At the GGA-PBEsol level, a freestanding sheet of Se4TaW (Pmmn) (2-layer) shows a density of states within about 0.2 eV of the Fermi energy of 0.544 states/eV per atom.
At the PET-OMat-S (machine-learned potential) level, InGaAs2 (Pmn21) shows a V/N of 26.7 Å³/atom.
At the GGA-PBE level, BiO2Y2 (101) (I4/mmm) (d_slab = 11.1 Å) shows a calculated band gap of 0.00 eV. When bulk BiO2Y2 (I4/mmm) is measured, the band gap is 0 eV (a metal, no gap).
At the GGA-PBE level, a neutral Sc_{Y} center (site 2 of 4) in InN12Sc2Y9 (C2/m) (24-site supercell) shows an avg. 1NN radial relaxation around the defect (+ outward, − inward) of -0.067 Å and a largest host-atom relaxation distance of 0.105 Å.
At the GGA-PBEsol level, a (10-10) film of GaP (about 10 Å thick, with N for the outermost P) shows a CBM depth below vacuum of 4.23 eV.
According to PET-OMat-S (machine-learned potential), GaInP2 (P3m1) has an E_f of -0.29 eV per atom.
At the LDA level, an As_{Si} center (next to 2 Co and 2 Ni) in Co3NiSi8 (P-1) (1 in every 24 substituted) shows a density of states within about 0.4 eV of the Fermi energy of 0.259 states/eV per atom.
At the LDA level, a neutral V_{Ge} center in Ge3N8Si3 (R3) (28-atom cell, chemical potentials of the pure elements) (remark: doubtful: it includes the strain energy of another functional's geometry) shows a formation enthalpy of 8.64 eV.
According to PET-OMat-S (machine-learned potential), MoNiPt (Imm2) has a V/N of 13.9 Å³/atom.
According to PET-MAD-S 1.6 (machine-learned potential), a Ti_{W} center (next to 2 Ge and 8 Si) in Ge2MoSi4W2 (Fmm2) (1 in every 6 substituted) has a ΔE_sub of -0.49 eV.
According to GGA-PBEsol, Al12Mo (Im-3) has a density of states within about 0.4 eV of the Fermi energy of 0.328 states/eV per atom.
At the GGA-PBEsol level, LaO3Y (11-20) (P-3m1) (d_slab = 7.6 Å) shows an ionization potential of 4.13 eV.
At the LAK level, C3HfN3Nb3Ti2 (Cm) shows a density of states within about 0.4 eV of the Fermi energy of 0.297 states/eV per atom.
At the GGA-PBE level, a neutral Va_{Ag} center in Ag2AlO4V (P-3m1) (32-site supercell) shows an avg. 1NN radial relaxation around the defect (+ outward, − inward) of 0.113 Å and a largest host-atom relaxation distance of 0.186 Å.
According to LDA, a neutral V_{Mo} center (site 1 of 2) in MoN (P6_3/mmc) (32-atom supercell, N-rich conditions) (remark: doubtful: it includes the strain energy of another functional's geometry) has a formation enthalpy of 0.37 eV.
According to GGA-PBEsol, Br2ClCsSr (Pm) has a density of 3.508 g cm⁻³, an average nearest-neighbor distance of 3.041 Å, an a-axis length of 5.926 Å, a unit cell dimension b of 5.564 Å, a lattice parameter c of 5.970 Å and a cell angle beta (conventional cell) of 90.32 degrees.